DFT results

A neutral Al vacancy in AlAs in I-4m2 (under -1% of biaxial strain in the (001) plane, 32-atom cell) was studied in PBE+D4 (remark: doubtful), where its total magnetic moment per cell equals 0.484 Bohr magnetons and its highest spin magnetic moment among all atomic sites equals 0.040 Bohr magnetons.